{"formula": "tetragonal Y4CuZn", "sg": "P4/mmm, tetragonal", "case": "same cell size and shape as Y4AgZn", "xc": "AM05", "computed band gap [eV]": 0.00}